wurtzite gallium(III) nitride (P6_3mc, hexagonal), Ga-site vacancy complexed with Ga-site B, total magnetization (μB): 3 for q = 0, 2 for q = -1, metastable minimum for q = -1; r2SCAN (remark: the spin is unsure; from an extrapolated curve; such barriers missed their lab check, and real ones can be far lower); classical electron trapping barrier from configuration-coordinate potential energy curves, defect charge 0 before capture: 1.02 eV
monoclinic ZrO2 (P21/c), Te on O's site, on the O site with 4 Zr neighbours at a mean 2.21 Å, net spin 1 μB at charge +3 and 0 μB at charge +2, in a metastable form at charge +2; HISS (remark: it has rearranged away from the named sites; one charge is never the lowest (negative U); such barriers missed their lab check, and real ones can be far lower); classical electron trapping barrier from configuration-coordinate potential energy curves, defect charge +3 before capture: 0.63 eV; ΔEb for e⁻ capture (Marcus), initial charge state +3: 0.63 eV
α-quartz silicon dioxide (P3_221, trigonal), Si-site Re, total magnetization (μB): 4 for q = -1, 3 for q = -2, metastable minimum for q = -1; DD-r2SCAN (remark: a lower electronic state was found; one vibration describes it poorly; such barriers missed their lab check, and real ones can be far lower); classical electron trapping barrier from configuration-coordinate potential energy curves, defect charge -1 before capture: 0.05 eV; ΔEb for e⁻ capture (Marcus), initial charge state -1: 0.05 eV; Marcus activation energy for hole capture by the defect in charge state -2: 2.21 eV
diamond cubic Si (Fd-3m), B on Si's site next to a vacancy of Si, net spin 0 μB at charge +1 and 1 μB at charge 0; HISS (remark: the carrier changes its orbital on the way; such barriers missed their lab check, and real ones can be far lower); Eb,p (classical, CC diagram, q = 0 before capture): 0.12 eV
indium gallium zinc oxide (P2/m, monoclinic), O-site P, cation-ordered structure, O site coordinated by 3 In + 1 Zn, average distance 2.12 Å, total magnetic moment 0 μB for q = +7 and 1 μB for q = +6, metastable configuration for q = +7; HSE06 (remark: it has rearranged away from the named sites; one charge is never the lowest (negative U); an unsure charge correction; one vibration describes it poorly; from an extrapolated curve; such barriers missed their lab check, and real ones can be far lower); classical electron trapping barrier from configuration-coordinate potential energy curves, defect charge +7 before capture: 0.17 eV; ΔEb for e⁻ capture (Marcus), initial charge state +7: 0.14 eV; Marcus activation energy for hole capture by the defect in charge state +6: 0.13 eV
m-hafnium dioxide, H interstitial defect complexed with Hf-site Sr, total magnetic moment 0 μB for q = +1 and 1 μB for q = 0; r2SCAN (remark: one charge is never the lowest (negative U); the carrier changes its orbital on the way; the host also self-traps holes; from an extrapolated curve; such barriers missed their lab check, and real ones can be far lower); Eb,p (classical, CC diagram, q = 0 before capture): 0.93 eV; Marcus activation energy for hole capture by the defect in charge state 0: 1.04 eV
4H-carborundum (P6_3mc, hexagonal), Si-site Ca, Si_k site, net magnetic moment 1 μB when the charge is -1 and 0 μB when it is -2; r2SCAN (remark: from an extrapolated curve; such barriers missed their lab check, and real ones can be far lower); Eb,p (classical, CC diagram, q = -2 before capture): 1.70 eV
β-trisilicon tetranitride (P6_3/m, hexagonal), N-site C, on N bonded to 3 Si at 1.73 Å on average, magnetization 0 μB per cell at charge +1 and 1 μB per cell at charge 0; DD-r2SCAN (remark: one vibration describes it poorly; such barriers missed their lab check, and real ones can be far lower); Eb,p (classical, CC diagram, q = 0 before capture): 0.03 eV
HfSiO4 (I41/amd), Al on Si's site, net spin 1 μB at charge 0 and 0 μB at charge -1; DD-r2SCAN (remark: the same atoms are lower as another defect; the carrier changes its orbital on the way; from an extrapolated curve; such barriers missed their lab check, and real ones can be far lower); Eb,p (classical, CC diagram, q = -1 before capture): 0.00 eV
alpha-aluminium oxide (R-3c, rhombohedral), Au interstitial defect, total magnetization (μB): 0 for q = +3, 1 for q = +2, metastable minimum for q = +2; HSE06 (remark: the same atoms are lower as another defect; such barriers missed their lab check, and real ones can be far lower); Eb,p (classical, CC diagram, q = +2 before capture): 0.23 eV; Marcus activation energy for hole capture by the defect in charge state +2: 0.15 eV
CuAu-I ordered As2GaIn (P-4m2, tetragonal), Ga antisite on the As site, total magnetic moment 0 μB for q = 0 and 1 μB for q = -1; DD-r2SCAN (remark: from an extrapolated curve; such barriers missed their lab check, and real ones can be far lower); Eb,p (classical, CC diagram, q = -1 before capture): 0.23 eV
wurtzite zinc(II) oxide, O-site N, total magnetic moment 1 μB for q = 0 and 0 μB for q = -1; DD-r2SCAN (remark: this level is far from its measurements; from an extrapolated curve; such barriers missed their lab check, and real ones can be far lower); Eb,p (classical, CC diagram, q = -1 before capture): 0.68 eV
zinc-blende SiGe (F-43m), Mn on Si's site, an ordered alloy, net spin 4 μB at charge -1 and 5 μB at charge -2; HSE06 (remark: the carrier changes its orbital on the way; from an extrapolated curve; such barriers missed their lab check, and real ones can be far lower); Eb,p (classical, CC diagram, q = -2 before capture): 1.05 eV
beta-gallia (C2/m, monoclinic), Ga-site Li, at the Ga site with 4 O neighbors (average distance 1.84 Å), spin moment 3 μB in the +1 charge state and 2 μB in the 0 charge state, with the 0 charge state in a metastable structure; HISS (remark: the spin is unsure; from an extrapolated curve; such barriers missed their lab check, and real ones can be far lower); classical electron trapping barrier from configuration-coordinate potential energy curves, defect charge +1 before capture: 0.95 eV
zincblende indium(III) phosphide (F-43m, cubic), P-site Ga, total magnetic moment 3 μB for q = +1 and 2 μB for q = 0; HSE06 (remark: the same atoms are lower as another defect; the spin is unsure; from an extrapolated curve; such barriers missed their lab check, and real ones can be far lower); classical electron trapping barrier from configuration-coordinate potential energy curves, defect charge +1 before capture: 0.22 eV
hafnium zirconate (Pc, monoclinic), Hf-site Mn, total magnetic moment 3 μB for q = 0 and 4 μB for q = -1; HISS (remark: the host also self-traps holes; such barriers missed their lab check, and real ones can be far lower); Eb,p (classical, CC diagram, q = -1 before capture): 0.11 eV; Marcus activation energy for hole capture by the defect in charge state -1: 0.03 eV
w-aluminium nitride, Al-site vacancy complexed with Al-site Y, total magnetization (μB): 1 for q = -2, 0 for q = -3, metastable minimum for q = -3; HISS (remark: the carrier changes its orbital on the way; such barriers missed their lab check, and real ones can be far lower); classical electron trapping barrier from configuration-coordinate potential energy curves, defect charge -2 before capture: 2.43 eV; ΔEb for e⁻ capture (Marcus), initial charge state -2: 0.87 eV; Marcus activation energy for hole capture by the defect in charge state -3: 1.00 eV